Calculated properties

DFT (r2SCAN) predicts that Rh4SbTe3 in Cmcm has a rigidity modulus of 45 GPa and a Young's modulus of 122 GPa.
DFT (r2SCAN) gives Co3Ni2PdCu4 in P4/mmm (remark: the magnetic order is undecided) a magnetization M of 0.00 μB per atom.
r²SCAN+U predicts that Mg3GeO5 in R-3m (NM calculation) has a mass per unit volume of 4.18 g/cm^3.
derived from the RPA on the volume (on r²SCAN's orbitals) predicts that Re3HSe4 in C2/m has a density (RPA) of 8.94 g/cm^3.
DFT (r2SCAN) predicts that CoMo3S8 in P3m1 has a mass per unit volume of 4.53 g/cm^3, a formation energy with respect to competing phases of 44 meV/atom, an energy of cohesion of 4.58 eV per atom and a N(EF) of 0.23 per eV per atom.
r²SCAN+U gives Cu2SiO4 in I-42m a maximum local magnetic moment of 0.72 Bohr magnetons, a volume magnetization μ0M of 0.00 T and a min(E_non-FM) − EFM of -11 meV per magnetic atom.
r²SCAN+rVV10 predicts that ZnSnSiO5 in Pnnm has a calculated electronic band gap of 1.98 eV.
DFT (r2SCAN) gives YTi4N5 in P1 a formation energy from the elements of -1.86 eV per atom.